With r2SCAN+U, we obtain for monoclinic FeBa2TlO5 [C2/c, monoclinic] a magnetic moment of 0.00 μ_B/atom.